compound, symmetry, method, ωp [eV], √⟨v_F²⟩ [×10⁵ m/s], bulk resistivity × electron mean free path [×10⁻¹⁶ Ω m²], lowest plasma frequency ωp [eV], largest intraband plasma frequency [eV], resistivity × MFP along the best axis [×10⁻¹⁶ Ω m²]
NiTa₄As, I422, r²SCAN, 3.27, 3.61, 17.2, 2.58, 4.33, 9.90
ScMn₂Na₃Se₆, C2/m, r²SCAN, 1.43, 2.16, 55.6, 0.94, 1.68, 41.6
Ni2RhPt, I4/mmm, r²SCAN, 6.60, 4.21, 5.70, 6.27, 6.76, 5.50
PaRb₂Te₃O₁₂, R3̄m, r²SCAN, 2.01, 5.52, 66.9, 0.33, 2.45, 45.0
Bi₂CoSc₆, P6̄2m, r²SCAN, 1.92, 2.31, 33.2, 1.48, 2.59, 18.8
La2Au4Zn3Ga, P-4m2, r²SCAN, 4.14, 4.77, 14.9, 3.23, 4.53, 12.0
InMn₂O₅, Cmcm, r2SCAN+U, 2.25, 4.80, 46.7, 0.20, 3.89, 15.6
Y2InS, R-3m, r2SCAN+rVV10, 3.73, 5.40, 19.9, 3.22, 3.96, 18.3
AgTi₂N, Pmmn, r²SCAN, 2.45, 3.17, 27.3, 1.91, 2.88, 20.0
MoVB, Pnma, r²SCAN, 3.49, 3.98, 17.0, 2.99, 3.99, 13.7
PtZr₆O, P1̄, r²SCAN, 2.67, 2.41, 18.0, 2.18, 3.33, 12.6
LaAgGa5, P4/mmm, r²SCAN, 5.67, 7.95, 13.1, 4.62, 6.12, 11.5